RuRhAlSi in F-43m, (110) surface, 10.4 Å film | LDA | density of states N(E) averaged over approximately E$_F$ ± 0.2 eV: 0.370 states/eV per atom